Simulation summary

bare α-Al2O3(0001), surface Al atom (bonded to 3 O, and to F of the adsorbate; 0.7 Å above the adsorbate-free surface's top heavy atom) beside reacted CF2 (split into CF (on Al and O) and F (on Al)), coverage 0.73 per nm²; PBEsol ΔSCF on r2SCAN+rVV10 geometries (remark: its lab check passed, but had no case like this; other products may be lower); binding energy offset of the aluminum 2p3/2 photoemission peak from the substrate's own peak: 0.43 eV